DFT (r2SCAN) run on TiPt3Al2 in No. 47 finished: bulk elastic modulus = 204 GPa
DFT (r2SCAN) run on HfNb3 in Immm finished: bulk elastic modulus = 151 GPa
DFT (r2SCAN) run on MgCr3VS8 in R3m finished: bulk elastic modulus = 66 GPa
DFT (r2SCAN) run on Pt6CuSn in No. 225 finished: bulk elastic modulus = 232 GPa
DFT (r2SCAN) run on ScRu2B3 in Cmcm finished: bulk elastic modulus = 258 GPa
DFT (r2SCAN) run on MgHfRuIr in No. 216 finished: bulk elastic modulus = 187 GPa
DFT (r2SCAN) run on YAgZnGa2 in I-4m2 finished: bulk elastic modulus = 89 GPa
DFT (r2SCAN) run on YCr6S8 in R-3 finished: bulk elastic modulus = 69 GPa
r2SCAN+rVV10 run on C22H28N6O8Zn in No. 2 finished: bulk elastic modulus = 24 GPa
DFT (r2SCAN) run on Pt5Ag3 in No. 38 finished: bulk elastic modulus = 195 GPa
r2SCAN+rVV10 run on BaMn2Se3 in No. 63 finished: bulk elastic modulus = 48 GPa
DFT (r2SCAN) run on K2Li(SCN)3 in No. 33 finished: bulk elastic modulus = 17 GPa
DFT (r2SCAN) run on Ho2Al in Pnma finished: bulk elastic modulus = 59 GPa
DFT (r2SCAN) run on Ti8MnAl2 in No. 71 finished: bulk elastic modulus = 111 GPa
DFT (r2SCAN) run on Hf2WAu in P4/mmm finished: bulk elastic modulus = 165 GPa
DFT (r2SCAN) run on Sr2Pt4GaSi3 in P-4m2 finished: bulk elastic modulus = 125 GPa
DFT (r2SCAN) run on silicon in No. 12 finished: bulk elastic modulus = 88 GPa [experiment: Si (Fd-3m): bulk modulus 99 GPa (experimental reference value)]
DFT (r2SCAN) run on Sc4MgPtCu2 in No. 166 finished: bulk elastic modulus = 88 GPa
DFT (r2SCAN) run on Ag2CdSiSeS3 in No. 8 finished: bulk elastic modulus = 59 GPa
DFT (r2SCAN) run on La2Zn6Ge3 in P-62m finished: bulk elastic modulus = 82 GPa
DFT (r2SCAN) run on La2AgZn4Ga3 in No. 115 finished: bulk elastic modulus = 80 GPa
r2SCAN+rVV10 run on lithium formate monohydrate (CH3LiO3) finished: bulk elastic modulus = 24 GPa
DFT (r2SCAN) run on Sr2Rh4Ga3Sn in No. 115 finished: bulk elastic modulus = 102 GPa
r2SCAN+rVV10 run on Ga2SeS2 in No. 109 finished: bulk elastic modulus = 33 GPa